Q: What does r²SCAN give for TlCd2PN4 (space group Pmn2_1) (remark: without LO-TO splitting)?
A: The maximum zone-center phonon frequency (no LO-TO splitting) is 877 1/cm.

Q: What does PBEsol give for TiHf4 (space group R-3m) (remark: without LO-TO splitting)?
A: The maximum zone-center phonon frequency (no LO-TO splitting) is 159 1/cm.